| Compound | Symmetry | System | Functional | Remark | Result |
|---|---|---|---|---|---|
| bare, unpassivated (100) MgO | - | surface Mg atom (bonded to 5 O, and to O of the adsorbate; 0.1 Å above the adsorbate-free surface's top heavy atom; one of 4 alike) beside intact adsorbed Si(OEt)4, adsorbed at an areal density of 0.71/nm² | r2SCAN on r2SCAN+rVV10 geometries | - | Bader charge on Mg in the ground state 1.68 e; Bader charge of Mg with the core hole (hole charge included) 2.29 e |
| trigonal Ni₂Al₃ | No. 164 | Mg-for-Ni substitution | r2SCAN meta-GGA | - | Bader charge on Mg 1.49 e; local magnetic moment on Mg 0 μB; relaxation volume 12.3 Å³; shortest Mg-Al interatomic distance 2.55 Å; shortest Mg-Ni interatomic distance 2.68 Å |
| interstitially incorporated Mg in amorphous Zr₄₁Si₁₁N₄₈ | - | relaxation started from the biggest holes in the network, averaged over sites | r2SCAN meta-GGA | a learned potential made the glass | net Bader charge on Mg in the relaxed resting position 1.61 e; volume assigned to magnesium at rest by Bader partitioning of the charge density 6.0 Å³; Mg magnetic moment at the energy minimum 0 μB; nearest-neighbour distance from Mg at its equilibrium position 2.06 Å |
| TiAlN2 | I41/amd | Mg on Ti's site, an ordered alloy | r2SCAN meta-GGA | - | Bader charge on Mg 1.72 e; local magnetic moment on Mg 0 μB; relaxation volume 0.4 Å³; shortest Mg-N interatomic distance 2.10 Å |
| bare RuAl(110) | - | Mg atom (bonded to 2 C, and to 2 Ru and 2 Al of the surface) of intact adsorbed MgCp2, coverage 1.00 per nm² | r2SCAN on r2SCAN+rVV10 geometries | partly dissociated, with a bond stretched by over 18%; at best metastable, as a reacted form is lower | Bader charge on Mg in the ground state 1.50 e; Bader charge of Mg with the core hole (hole charge included) 1.25 e; gain in QTAIM electron population of the adsorbate due to the core hole (exaggerates the charge transfer) 1.17 |
| hexagonal TaB₂ (tantalum diboride) | No. 191 | one excess Mg atom, occupying a B site after displacing its B atom | r2SCAN meta-GGA | - | Bader charge on Mg 1.54 e; local magnetic moment on Mg 0 μB; relaxation volume 23.6 Å³; shortest Mg-B interatomic distance 2.03 Å; shortest Mg-Ta interatomic distance 2.61 Å |
| tetragonal NbAl₃ (niobium trialuminide) | No. 139 | Mg-for-Al substitution, lowest-energy inequivalent site | r2SCAN meta-GGA | - | Bader charge on Mg 1.51 e; local magnetic moment on Mg 0 μB; relaxation volume 4.2 Å³; shortest Mg-Nb interatomic distance 2.77 Å; shortest Mg-Al interatomic distance 2.88 Å |
| h-boron nitride | No. 194 | Mg-for-B substitution complexed with a N vacancy defect, at the measured lattice, charge 0, atom: Mg with 3 N at 1.90 to 2.29 Å and 2 B at 2.44 Å, part of the defect | r2SCAN meta-GGA | the vacancy's electrons may be shared out unevenly | ground-state Bader charge of Mg 1.60 e |